Q: What does DD-PBE0 give for hydrogen interstitial (H_i) in amorphous In-Mg oxide with In:Mg = 5:1 (145-atom supercell, sample 6, EF at the CBM, referenced to ½H2) (remark: a learned potential made the glass; not checked against measurements; includes a lasting rearrangement of the glass)?
A: The formation energy at the most stable site (charge -1, as a hydroxyl beside two trapped electrons) is 0.11 eV.

Task: estimate the r²SCAN result for interstitial H in amorphous In-Sn-Zn-O with an In:Sn:Zn atomic ratio of 4:1:1 (150-atom supercell, sample 5, EF at the CBM, referenced to ½H2) (remark: a learned potential made the glass; not checked against measurements).
Answer: formation energy at the most stable site (charge +1) -1.81 eV and formation energy at the most stable site (charge -1, counting only the hydride at -1) 1.10 eV

Task: estimate the HSE06 (relaxed in HSE06) result for an O vacancy in amorphous In-Ga-Zn oxide (In:Ga:Zn = 10:1:1) (177-atom sample no. 1, Fermi level at the conduction band minimum, against ½O2) (remark: a learned potential made the glass; not checked against measurements).
Answer: formation energy at the most stable site (charge +2) 1.12 eV

Task: estimate the HISS result for interstitial H in amorphous In-Ga-Sn-O with an In:Ga:Sn atomic ratio of 4:1:1 (155-atom supercell, sample 6, EF at the CBM, referenced to ½H2) (remark: a learned potential made the glass; not checked against measurements).
Answer: formation energy at the most stable site (charge +1) -1.41 eV and formation energy at the most stable site (charge -1, counting only the hydride at -1) 0.73 eV

Task: estimate the HSE06 (relaxed in HSE06) result for interstitial H in amorphous In-Ga-Zn-O with an In:Ga:Zn atomic ratio of 2:2:1 (168-atom supercell, sample 2, EF at the CBM, referenced to ½H2) (remark: a learned potential made the glass; not checked against measurements; includes a lasting rearrangement of the glass).
Answer: formation energy at the most stable site (charge -1, as a hydroxyl beside two trapped electrons) -0.16 eV

Task: estimate the HISS result for oxygen vacancy in amorphous mixed In–Ga oxide, metal ratio In:Ga = 1:1 (180-atom supercell, sample 1, EF at the CBM, referenced to ½O2) (remark: a learned potential made the glass; not checked against measurements).
Answer: formation energy at the most stable site (charge +2) 2.22 eV

Task: estimate the HSE result for interstitial H in amorphous In-W-Zn-O with an In:W:Zn atomic ratio of 3:1:2 (155-atom supercell, sample 6, EF at the CBM, referenced to ½H2) (remark: a learned potential made the glass; not checked against measurements; includes a lasting rearrangement of the glass).
Answer: formation energy at the most stable site (charge -1, as a hydroxyl beside two trapped electrons) -1.20 eV

Q: What does HSE06 (relaxed in HSE06) give for interstitial H in amorphous In-Ga-Mg-O with an In:Ga:Mg atomic ratio of 1:1:1 (154-atom supercell, sample 1, EF at the CBM, referenced to ½H2) (remark: a learned potential made the glass; not checked against measurements)?
A: The formation energy at the most stable site (charge -1, counting only the hydride at -1) is 0.39 eV.

Task: estimate the HSE result for interstitial H in amorphous In-Ge oxide (In:Ge = 5:1) (155-atom sample no. 6, Fermi level at the conduction band minimum, against ½H2) (remark: a learned potential made the glass; not checked against measurements; includes a lasting rearrangement of the glass).
Answer: formation energy at the most stable site (charge -1, as a hydroxyl beside two trapped electrons) 0.73 eV

Task: estimate the HISS result for interstitial H in amorphous In2O3 (in cells of 150 atoms) (150-atom supercell, sample 2, EF at the CBM, referenced to ½H2) (remark: a learned potential made the glass; not checked against measurements).
Answer: formation energy at the most stable site (charge +1) -1.49 eV, formation energy at the most stable site (charge -1, counting only the hydride at -1) 0.78 eV and formation energy at the most stable site (charge -1, as a hydroxyl beside two trapped electrons) 0.61 eV

Q: What does HISS give for O vacancy in amorphous In–Ga–Zn–O with a cation ratio In:Ga:Zn of 2:1:3 (162-atom supercell, sample 7, EF at the CBM, referenced to ½O2) (remark: a learned potential made the glass; not checked against measurements)?
A: The formation energy at the most stable site (charge +2) is 2.96 eV.

Q: What does HISS give for oxygen vacancy in amorphous mixed In–Ga oxide, metal ratio In:Ga = 3:1 (180-atom supercell, sample 4, EF at the CBM, referenced to ½O2) (remark: a learned potential made the glass; not checked against measurements)?
A: The formation energy at the most stable site (charge +2) is 1.96 eV.

Task: estimate the HSE06 (relaxed in HSE06) result for interstitial H in amorphous SnO2 (mean over samples, Fermi level at the conduction band minimum, against ½H2) (remark: a learned potential made the glass; not checked against measurements).
Answer: formation energy at the most stable site (charge +1) -1.82 eV and formation energy at the most stable site (charge -1, counting only the hydride at -1) 0.64 eV

Task: estimate the HSE06 (relaxed in HSE06) result for interstitial H in amorphous In-Ga-Zn-O with an In:Ga:Zn atomic ratio of 2:1:1 (171-atom supercell, sample 5, EF at the CBM, referenced to ½H2) (remark: a learned potential made the glass; not checked against measurements).
Answer: formation energy at the most stable site (charge -1, counting only the hydride at -1) 0.71 eV

Task: estimate the HISS result for oxygen vacancy in amorphous mixed In–Zn oxide, metal ratio In:Zn = 1:2 (156-atom supercell, sample 7, EF at the CBM, referenced to ½O2) (remark: a learned potential made the glass; not checked against measurements).
Answer: formation energy at the most stable site (charge 0) 2.74 eV

Q: What does HISS give for interstitial H in amorphous InGaZnO4 of low density (4.75 g/cm³) (168-atom sample no. 3, Fermi level at the conduction band minimum, against ½H2) (remark: a learned potential made the glass; not checked against measurements)?
A: The formation energy at the most stable site (charge -1, as a hydroxyl beside two trapped electrons) is -0.38 eV.